{"compound": "unsupported (101) nanosheet comprising 8 cationic layers of orthorhombic Pca21-Hf0.5Zr0.5O2", "system": "polar axis c, Hf and Zr in alternate planes, with 2 × (F⁻ added on the positive face and O replaced by F on the negative face) per 37 Å² cell", "method": "r2SCAN+rVV10", "remark": "not checked against measurements; it may have no barrier to the lower form; only metastable", "mean Bader charge of the cations in cation layer 1 from the face the polarization points toward [e]": 2.63, "mean Bader charge of the cations in cation layer 2 from the face the polarization points toward [e]": 2.67, "mean Bader charge of the cations in cation layer 3 from the face the polarization points toward [e]": 2.67, "mean Bader charge of the cations in cation layer 4 from the face the polarization points toward [e]": 2.67, "mean Bader charge of the cations in cation layer 5 from the face the polarization points toward [e]": 2.67, "mean Bader charge of the cations in cation layer 6 from the face the polarization points toward [e]": 2.67}
{"compound": "unsupported (100) nanosheet comprising 4 cationic layers of orthorhombic Pca21-HfO2", "system": "polar axis c, bare", "method": "r2SCAN+rVV10", "remark": "not checked against measurements", "layer-averaged cation Bader charge (cation layer 1 from the surface, mean of top and bottom) [e]": 2.59, "layer-averaged cation Bader charge (cation layer 2 from the surface, mean of top and bottom) [e]": 2.65}
{"compound": "a free-standing (101) film of 6 cation layers cut from polar orthorhombic (Pca21) ZrO2", "system": "polar axis c, 1×2 cell, with 1 × (O²⁻ added on the positive face and O²⁻ taken off on the negative face) per 74 Å² cell", "method": "r2SCAN+rVV10", "remark": "not checked against measurements", "mean Bader charge of the cations in cation layer 1 from the face the polarization points toward [e]": 2.59, "mean Bader charge of the cations in cation layer 2 from the face the polarization points toward [e]": 2.65, "mean Bader charge of the cations in cation layer 3 from the face the polarization points toward [e]": 2.68, "mean Bader charge of the cations in cation layer 4 from the face the polarization points toward [e]": 2.68, "mean Bader charge of the cations in cation layer 5 from the face the polarization points toward [e]": 2.67, "mean Bader charge of the cations in cation layer 6 from the face the polarization points toward [e]": 2.60}